DFT results

When Mo(110) surface alloy with 25 at.% Cu in the outermost layer is calculated with RPBE (remark: the added element's arrangement is assumed), the electron work function is 4.2 eV.